First-principles data

compound, space group, theory, result
La2SiGe, P2_1/m, r²SCAN, mean distance from Si to its 2 nearest neighbours 2.611 Å
Sn7SiC4Ge4, Cm, r²SCAN, mean distance from Si to its 2 nearest neighbours 1.928 Å; mean distance from Sn to its 2 nearest neighbours 2.254 Å